DFT results

## α-cristobalite SiO2(101) slab with single (Q3) silanols at a coverage of 4.9 nm⁻², Ir atom (in a molecule with no bond to the surface; bonded to 9 C) of intact adsorbed (1,3-cyclohexadiene)(methylcyclopentadienyl)iridium, coverage 0.61 per nm²
r²SCAN on r²SCAN+rVV10 geometries results
ground-state partial charge on Ir from Bader analysis: 0.45 e
atoms-in-molecules (AIM) charge on Ir with the core vacancy present and its charge counted: 0.39 e
Bader electrons gained by the adsorbate upon core-hole creation (overestimates the charge transfer): 0.06

## Ir interstitial in a-SrTiO3, charge 0, mean over cells
r²SCAN results
remark: a learned potential made the glass
Bader charge of Ir at the start of migration: -0.08 e
net spin moment at the start of migration: 1 μB
NN distance of Ir (initial state, IS, of the migration path): 1.94 angstrom
distortion energy of the amorphous matrix in the initial state of migration: 1.27 eV

## Ir(111)-(2×2) with 0.25 ML of O in fcc sites, surface Ir atom (bonded to 9 Ir, and to Cl of the adsorbate; 1.2 Å below the adsorbate-free surface's top heavy atom) beside intact adsorbed GeCl4, coverage 0.98 per nm²
r²SCAN on r²SCAN+rVV10 geometries results
remark: at best metastable, as a reacted form is lower
ground-state partial charge on Ir from Bader analysis: 0.09 e
atoms-in-molecules (AIM) charge on Ir with the core vacancy present and its charge counted: -0.08 e

## Ir interstitial in a-Sc2O3, charge -1, mean over cells' lowest sites
r²SCAN results
remark: a learned potential made the glass
Bader partial charge of iridium: -0.48 e
N↑ − N↓: 0.0 μB

## pristine copper (111) substrate, Ir atom (bonded to 5 C, and to 4 Cu of the surface) of intact adsorbed (1,3-cyclohexadiene)(methylcyclopentadienyl)iridium, coverage 0.67 per nm²
r²SCAN on r²SCAN+rVV10 geometries results
remark: partly dissociated, with a bond stretched by over 18%
ground-state partial charge on Ir from Bader analysis: 0.14 e
atoms-in-molecules (AIM) charge on Ir with the core vacancy present and its charge counted: -0.04 e
Bader electrons gained by the adsorbate upon core-hole creation (overestimates the charge transfer): 1.02

## RuAl (ruthenium aluminide) (Pm-3m, No. 221), iridium-on-aluminum substitution
r²SCAN results
partial charge on iridium from Bader analysis: -0.48 e
atomic magnetic moment of iridium: 0.98 μB
V_rel: 2.8 Å^3
minimum Ir-Ru distance: 2.59 angstrom
minimum Ir-Al distance: 3.00 angstrom

## WN (tungsten mononitride) (Pm-3m, No. 221), iridium-on-tungsten substitution
r²SCAN results
partial charge on iridium from Bader analysis: 0.51 e
atomic magnetic moment of iridium: 0 μB
V_rel: -0.8 Å^3
minimum Ir-N distance: 2.03 angstrom

## TiN (titanium nitride) (Fm-3m, No. 225), vacancy-assisted iridium migration, on Ti's site, paired with a vacancy of Ti
r²SCAN results
net atomic charge of Ir from Bader analysis, lowest-energy state: 0.99 e
Ir magnetic moment in the lowest-energy configuration: 0 μB
relaxation volume in the lowest-energy state: -1.3 Å^3
shortest Ir-N distance in the lowest-energy state: 2.09 angstrom

## isolated Ir atom dissolved interstitially in a-C:H (H atomic fraction 36%), charge 0, mean over cells
r²SCAN results
remark: the glass is a bond-switching model; a saddle is unconfirmed
Bader charge of iridium (Ir) at the saddle point of the diffusion hop: 0.22 e
M_tot at the migration TS: 1 μB
shortest interatomic distance to Ir at the migration transition state: 1.54 angstrom
strain energy of the glass at the transition state of migration: 4.30 eV

## TiB2 (P6/mmm), Ir migration by the vacancy mechanism, on Ti's site, paired with a vacancy of Ti
r²SCAN results
net atomic charge of Ir from Bader analysis, lowest-energy state: -0.05 e
Ir magnetic moment in the lowest-energy configuration: 0 μB
relaxation volume in the lowest-energy state: -1.7 Å^3
shortest Ir-B distance in the lowest-energy state: 2.33 angstrom
shortest Ir-Ti distance in the lowest-energy state: 2.99 angstrom

## Ir interstitial in a-MgSiO3, charge +1, mean over cells
r²SCAN results
remark: a learned potential made the glass
Bader charge of Ir at the start of migration: 0.47 e
net spin moment at the start of migration: 2 μB
NN distance of Ir (initial state, IS, of the migration path): 1.94 angstrom
distortion energy of the amorphous matrix in the initial state of migration: 1.04 eV

## Ir interstitial in a-Ta3N5, charge +2, mean over cells
r²SCAN results
remark: a learned potential made the glass
Bader charge of iridium (Ir) at the saddle point of the diffusion hop: 0.64 e
M_tot at the migration TS: 1 μB
shortest interatomic distance to Ir at the migration transition state: 1.99 angstrom
strain energy of the glass at the transition state of migration: 2.66 eV

## extra Ir in BPSG doped at 3 B and 2 P per 14 Si, charge -1, mean over cells' lowest sites
r²SCAN results
remark: the glass is a bond-switching model
Bader partial charge of iridium: -0.32 e
N↑ − N↓: 0.0 μB

## an extra Ir atom in amorphous CaMgSi2O6, charge 0, mean over cells' lowest sites
r²SCAN results
remark: a learned potential made the glass
Bader partial charge of iridium: -0.29 e
N↑ − N↓: 1 μB

## W2C (ditungsten carbide) (P-31m, No. 162), Ir_i diffusion
r²SCAN results
net atomic charge of Ir from Bader analysis, lowest-energy state: -0.56 e
Ir magnetic moment in the lowest-energy configuration: 0 μB
relaxation volume in the lowest-energy state: 15.3 Å^3
shortest Ir-C distance in the lowest-energy state: 2.13 angstrom
shortest Ir-W distance in the lowest-energy state: 2.51 angstrom

## an extra Ir atom in amorphous SiOCN with 11% H, charge 0, mean over cells
r²SCAN results
remark: the glass is a bond-switching model
Bader charge of Ir at the start of migration: -0.61 e
net spin moment at the start of migration: 1 μB
NN distance of Ir (initial state, IS, of the migration path): 1.85 angstrom
distortion energy of the amorphous matrix in the initial state of migration: 4.39 eV